Calculated properties

optB86b-vdW on r²SCAN geometries predicts that Cu impurity in C1 Ti1 (Fm-3m, no. 225) (Δμ<sub>i</sub> ≤ 0 and vacancy E<sub>f</sub> ≥ 0 as the only bounds on the rich limits, no limits from other compounds) (remark: the same calculation in r2SCAN missed its lab check) has an activation energy for C-vacancy-mediated diffusion at equilibrium under Ti-rich conditions, referenced to the most stable site of 2.62 eV and a Q (V_C mechanism, equilibrium, C-rich, from the most stable site) of 3.48 eV.